DFT results

Formula; Symmetry; measured; Method; Result
LaCuSe2; P21/c, monoclinic; density 6.65 g/cm³ (monoclinic, X-ray); r²SCAN; "density 6.40 g/cm³; energy above competing phases -17 meV/atom; cohesive energy 4.76 eV/atom"
FeSCl; Pca21, orthorhombic; -; r2SCAN+rVV10; "largest atomic moment 3.48 μB; magnetisation 0.00 T; lead of parallel spins over the best other order -365 meV per magnetic atom"
W2Ru4GaSb; P4/mmm, tetragonal; -; r²SCAN; formation energy 0.02 eV/atom
Li2MgTa2O7; P-1, triclinic; -; r²SCAN; formation energy -2.92 eV/atom
VBrCl2; P-1, triclinic; -; r2SCAN+U; "density 3.20 g/cm³; energy above competing phases 0 meV/atom"
SrEuOs4P4; P4/mmm, tetragonal; -; r²SCAN; "density 10.24 g/cm³; energy above competing phases 1 meV/atom; cohesive energy 5.77 eV/atom; states at Fermi level 0.37 per eV per atom"
Li5Cr3O8; F222; -; r2SCAN+U; "density 3.95 g/cm³; energy above competing phases 30 meV/atom; states at Fermi level 0.21 per eV per atom"
Sb2O3; P21, monoclinic; Sb4O6 (phase not stated): formation enthalpy -1441 kJ/mol, or -1.493 eV/atom (298.15 K); r2SCAN+rVV10; formation energy -1.43 eV/atom